First-principles data

Task: estimate the PBEsol on rescaled r²SCAN geometries result for the C-P pair (interstitial C and P on Ru's site) in Ru (P63/mmc) (96-site supercell, 4.55 Å apart, sharing 1 host neighbour, C beside 6 Ru) (remark: not checked against measurements; the interaction reaches far, so further shells and periodic images may matter).
Answer: pair binding energy (positive when binding is favorable) 0.150 eV